Calculated properties

[r2SCAN] CaNi9Rh3Ge2As5 (Pm): crystallographic density Dx = 8.20 g/cm^3, formation energy with respect to competing phases = 33 meV atom⁻¹, cohesive energy = 4.55 eV per atom, D(EF) = 0.59 per eV per atom